crystal  symmetry  method  cell volume per atom [A^3/atom]
NbV  Pm$\bar{3}$m  PET-OMat-S (machine-learned potential)  16.0